Calculations on tetragonal Sr2Au4InSn3 (P-4m2, No. 115) with r2SCAN+SOC yield a density of states N(E) averaged over approximately E_F ± 0.4 eV of 0.378 states/eV per atom.
With SOGGA, we obtain for a neutral Sn vacancy (site 3 of 5) in trigonal Au2Cu4Sn5Bi (P3m1, No. 156) (36-atom cell) a density of states N(E) averaged over approximately E_F ± 0.4 eV of 0.379 states/eV per atom.
With r2SCAN+SOC, we obtain for tetragonal Yb2Pd2In (P4/mbm, No. 127) a density of states N(E) averaged over approximately E_F ± 0.4 eV of 4.003 states/eV per atom.
Calculations on a neutral Hf vacancy in tetragonal Hf2NbAl (P4/mmm, No. 123) (32-atom cell) with r2SCAN+SOC yield a density of states N(E) averaged over approximately E_F ± 0.4 eV of 0.946 states/eV per atom.
With SOGGA, we obtain for orthorhombic Cu2ZnPbS4 (Pmn21, No. 31) a density of states N(E) averaged over approximately E_F ± 0.4 eV of 0.412 states/eV per atom.
With DFT-PBEsol, we obtain for a neutral Pt vacancy (next to 4 Ge) in monoclinic NbPtGe (P21/m, No. 11) (36-atom cell) a density of states N(E) averaged over approximately E_F ± 0.4 eV of 0.609 states/eV per atom.
Calculations on substitutional In on the Al site (site 3 of 4) in triclinic Ti3Al7 (P-1, No. 2) (1 in 21) with DFT-PBEsol yield a density of states N(E) averaged over approximately E_F ± 0.4 eV of 0.478 states/eV per atom.
Calculations on tetragonal Ca2Cu3NiAs4 (P-4m2, No. 115) with DFT-PBEsol yield a density of states N(E) averaged over approximately E_F ± 0.4 eV of 0.401 states/eV per atom.
Calculations on substitutional In on the Cu site in tetragonal Pt2CuAl (P4/mmm, No. 123) (12.5% In) with DFT-r2SCAN yield a density of states N(E) averaged over approximately E_F ± 0.4 eV of 0.213 states/eV per atom.
Calculations on monoclinic ZrTi2Ni9 (C2/m, No. 12) with DFT-HSE06 yield a density of states N(E) averaged over approximately E_F ± 0.4 eV of 0.182 states/eV per atom.
Calculations on a neutral Ga vacancy in trigonal Ti3Co2Ga3 (P31m, No. 157) (24-atom cell) with AM05 yield a density of states N(E) averaged over approximately E_F ± 0.4 eV of 0.680 states/eV per atom.
With DFT-HSE06, we obtain for orthorhombic La3Co3Ni3As5P (Cmme, No. 67) (close pair) a density of states N(E) averaged over approximately E_F ± 0.4 eV of 0.354 states/eV per atom.
Calculations on Au substituting for Cu in Y2ScNiCu2Al3 (Amm2) (1 in 8) with DFT-r2SCAN yield a density of states N(E) averaged over approximately E_F ± 0.4 eV of 0.601 states/eV per atom.
Calculations on a neutral Nb vacancy (next to 8 Nb) in tetragonal TiTa2Nb5 (I4/mmm, No. 139) (32-atom cell) with DFT-HSE06 yield a density of states N(E) averaged over approximately E_F ± 0.4 eV of 1.194 states/eV per atom.
Calculations on a neutral Sn vacancy in trigonal SnGe5 (P-3m1, No. 164) (36-atom cell) with r2SCAN+SOC yield a density of states N(E) averaged over approximately E_F ± 0.4 eV of 0.168 states/eV per atom.
With DFT-PBEsol, we obtain for orthorhombic Ba5Zn4Cd2 (Amm2, No. 38) a density of states N(E) averaged over approximately E_F ± 0.4 eV of 0.846 states/eV per atom and a Ba5Zn6–Ba5Cd6 mixing energy (P-6m2 endmembers as reference) of -5.688 meV atom⁻¹.
With DFT-PBEsol, we obtain for substitutional Zn on the Cu site in monoclinic La2Cu2Ga (C2/m, No. 12) (1 in 14) a density of states N(E) averaged over approximately E_F ± 0.4 eV of 0.891 states/eV per atom.
Calculations on substitutional Mg on the Ag site (site 5 of 5) in tetragonal Ag4Cu (P4/mmm, No. 123) (12.5% Mg) with DFT-r2SCAN yield a density of states N(E) averaged over approximately E_F ± 0.4 eV of 0.268 states/eV per atom.
With DFT-r2SCAN, we obtain for substitutional Sb on the Hf site in monoclinic Hf2TiSe4Te2 (C2/m, No. 12) (1 in 6) a density of states N(E) averaged over approximately E_F ± 0.4 eV of 0.251 states/eV per atom.
Calculations on cubic Ca2AuAg (Fm-3m, No. 225) with rMS-RPBEl yield a density of states N(E) averaged over approximately E_F ± 0.4 eV of 0.601 states/eV per atom.
With r2SCAN+D3(BJ)-ATM, we obtain for a neutral O vacancy in Zr6AlO (R-3) (32-atom cell) a density of states N(E) averaged over approximately E_F ± 0.4 eV of 0.887 states/eV per atom.
Calculations on Nb substituting for Ti (3-fold site) in Ti4GaC3 (P63/mmc) (3.12% Nb) with DFT-PBEsol yield a density of states N(E) averaged over approximately E_F ± 0.4 eV of 0.265 states/eV per atom.
With DFT (LDA), we obtain for Y8GaSe4S3 (R-3m) a density of states N(E) averaged over approximately E_F ± 0.4 eV of 0.367 states/eV per atom.
Calculations on substitutional Mg on the Co site in Heusler NbCo2Al (1 in 16) with DFT-r2SCAN yield a density of states N(E) averaged over approximately E_F ± 0.4 eV of 0.230 states/eV per atom, a spin polarization ratio near the Fermi energy of 71.17 %, a net μ_spin per cell of 15 Bohr magnetons and a largest atomic spin magnetic moment of 1.292 Bohr magnetons.
Calculations on substitutional Cd on the Zn site (site 3 of 3) in orthorhombic Ti2Zn5Sn (Pbam, No. 55) (1 in 20) with DFT-PBEsol yield a density of states N(E) averaged over approximately E_F ± 0.4 eV of 0.429 states/eV per atom.
With HSEsol, we obtain for orthorhombic ordered Hf1.5Ti1.5Si2 (Amm2, No. 38) a density of states N(E) averaged over approximately E_F ± 0.4 eV of 0.533 states/eV per atom.
Calculations on substitutional S on the N site in tetragonal Sc4Ge2N (I4/mmm, No. 139) (1 in 5) with DFT-PBEsol yield a density of states N(E) averaged over approximately E_F ± 0.4 eV of 0.634 states/eV per atom.
With DFT-PBEsol, we obtain for orthorhombic Ta2WVS8 (Pmm2, No. 25) a density of states N(E) averaged over approximately E_F ± 0.4 eV of 0.454 states/eV per atom, a spin polarization ratio near the Fermi energy of -8.01 % and a largest atomic spin magnetic moment of 1.173 Bohr magnetons.
Calculations on rhombohedral Mo3Se3I (R-3, No. 148) with GFN1-xTB (tight binding) yield a density of states N(E) averaged over approximately E_F ± 0.4 eV of 1.063 states/eV per atom.
Calculations on substitutional C on the S site (3-fold site) in rhombohedral KMo6S8 (R-3, No. 148) (1 in 16) with DFT-PBEsol yield a density of states N(E) averaged over approximately E_F ± 0.4 eV of 0.586 states/eV per atom.
With DFT-PBEsol, we obtain for Bi substituting for Sn in Sn2GeTe4 (P-1) (1 in 10) a density of states N(E) averaged over approximately E_F ± 0.4 eV of 0.377 states/eV per atom.
Calculations on SnGe3 (R3m) with DFT-r2SCAN yield a density of states N(E) averaged over approximately E_F ± 0.4 eV of 0.059 states/eV per atom.